Simulation summary

RPBE//rev-vdW-DF2 gives the surface reaction Co(CH$_2$CHCH)(CO)$_3$_ads → Co(CO)$_3$_ads + CH$_2$CHCH_ads on CoSi$_2$(111), Si termination (remark: further bonds break past the saddle) a barrier height from the adsorbed reactant to the transition state of 0.38 eV.
r2SCAN+rVV10 gives wurtzite-structure AlN with 6.25% anion-site occupancy by oxygen and 2.08% charge-compensating metal-site vacancies ((0001) film at -3% biaxial strain, Al47N45O3 cell) a volume per cation of 19.79 Å3, a ratio of lattice constants c/a of 1.675, an average internal cell parameter u, in units of c of 0.3740 and a mean in-plane stress (tensile positive) of -15.7 GPa.
r2SCAN on r2SCAN+rVV10 geometries gives the reaction In-O + H2O → In-OH + H-O of one molecule with one In-O bond in a-InGaZnO$_4$ (at one 2.27 Å bond picked as typical, with the attacked In bonded to 6 O, and the leaving O to 2 Ga, 1 Zn and 1 In at angles of 95°, 96° and 96° to the bond) (remark: barely checked against measurements; a learned potential made the glass; other bonds change too; probably about 0.2 eV too low, to judge by coupled cluster on molecules; the search is unsure in glasses with a metal; the attacked bond doesn't fully break; a higher saddle may lie on the way) a transition state energy E$_{TS}$ (referenced to the free gas and pristine glass) of 1.47 eV.
ωB97M-V//ωB97X-D3(BJ) gives the gas-phase dissociation Co(EtCp)2 → Co(EtCp) + EtCp (remark: not checked against measurements) a D_0 of 3.64 eV.